First-principles data

At the r²SCAN+rVV10 level, the Se_S defect (site 2 of 3) in NbW₂S₃Te₃ (Cm) (1 out of 9) shows a density of states within about 0.4 eV of the Fermi level of 0.323 states/eV per atom.
At the GGA-PBEsol level, the Al_Mg defect (13-fold site) in Mg₅Pd₂Cu (Pbam) (1 out of 20) shows a density of states within about 0.4 eV of the Fermi level of 0.338 states/eV per atom.
At the SOGGA level, a neutral Al vacancy (site 3 of 3) in Cu2GaAl3 (P-4m2) (48-atom cell) shows a density of states within about 0.4 eV of the Fermi level of 0.336 states/eV per atom.
According to rMS-RPBEl, W₉Sn₂Pt₁₆ (C2) (dopants far apart) has a density of states within about 0.4 eV of the Fermi level of 0.599 states/eV per atom.
At the r²SCAN+SOC level, Hf3Zr3CN5 (P3m1) shows a density of states within about 0.4 eV of the Fermi level of 0.275 states/eV per atom.
At the HSE12s+SOC level, NbRh (Pmma) shows a density of states within about 0.4 eV of the Fermi level of 0.759 states/eV per atom.
According to GGA-PBEsol, the Ni_Co defect in Mo₃Co (Pm-3n) (1 out of 8) has a density of states within about 0.4 eV of the Fermi level of 1.136 states/eV per atom, a spin polarisation near the Fermi level of -13.71 %, a net spin moment of the cell of 8.43 μB and a largest spin moment on one atom of 0.905 μB.
At the r²SCAN level, Pd substituting for Ru (next to 3 Ga, 5 Nb and 6 Ru) in Nb3Ru4Ga (R-3m) (25% Pd) shows a density of states within about 0.4 eV of the Fermi level of 0.737 states/eV per atom.
According to r²SCAN, the Hg_Al defect (13-fold site) in MnNi₂Al₃ (P4/mmm) (1 out of 12) has a density of states within about 0.4 eV of the Fermi level of 0.461 states/eV per atom, a spin polarisation near the Fermi level of -6.21 %, a net spin moment of the cell of 12.67 μB and a largest spin moment on one atom of 3.371 μB.
According to r²SCAN, W₄AlSe₈ (F-43m) has a density of states within about 0.4 eV of the Fermi level of 0.563 states/eV per atom.
At the HSE level, Ir7Rh (Fm-3m) shows a density of states within about 0.4 eV of the Fermi level of 0.720 states/eV per atom.
At the mBEEF level, HfNb₂B₄ (Immm) shows a density of states within about 0.4 eV of the Fermi level of 0.171 states/eV per atom.
According to r²SCAN, the neutral V_Co defect (6-fold site) in NbCo₅ (F-43m) (supercell of 24 atoms) has a density of states within about 0.4 eV of the Fermi level of 1.022 states/eV per atom, a spin polarisation near the Fermi level of -58.39 %, a net spin moment of the cell of 27.11 μB and a largest spin moment on one atom of 1.775 μB.
According to optB88-vdW, the Fe_Si defect in A15 Cr₃Si (with 25% iron) has a density of states within about 0.4 eV of the Fermi level of 0.883 states/eV per atom, a spin polarisation near the Fermi level of 1.63 %, a net spin moment of the cell of 2.18 μB and a largest spin moment on one atom of 1.548 μB.
According to LDA, the neutral V_Ge defect in Ga₂GeBi (I-42d) (supercell of 32 atoms) has a density of states within about 0.4 eV of the Fermi level of 0.515 states/eV per atom.
At the GGA-PBEsol level, the K_Ba defect in Ba₃Mg₄Zn₄ (I-42m) (1 out of 9) shows a density of states within about 0.4 eV of the Fermi level of 0.793 states/eV per atom.